Calculated properties

When an isolated sheet of palladium tetrafluoride (space group Cmce) (1-layer) is calculated with r²SCAN+D3(BJ), the vacuum work function is 9.58 eV.
We ran HLE17 on the (0001) face of La₂Pd₆Al (space group R3̄m) (film 5.8 angstroms in thickness) and found that its vacuum work function is 4.37 eV.
We ran HSE06 on the (112̄0) face of NbAu₂ (space group P6/mmm) (film 11.6 angstroms in thickness) and found that its vacuum work function is 4.98 eV.
We ran PBEsol on the (100) face of Mg₂InBi (space group Pmmn) (film 13.3 angstroms in thickness) (remark: doubtful: the cells may differ in a second way, such as a distortion that only some of them made, so their differences needn't come from the stated change) and found that its vacuum work function is 3.80 eV.